Computed values

compound, space group, theory, remark, enthalpy of mixing ΔH_mix from the I4/mmm end members TaPd2 and NbPd2 [meV per atom]
orthorhombic ordered Ta0.5Nb0.5Pd2, Cmmm, MS-B86bl, doubtful: it includes the strain energy of another functional's geometry, -0.543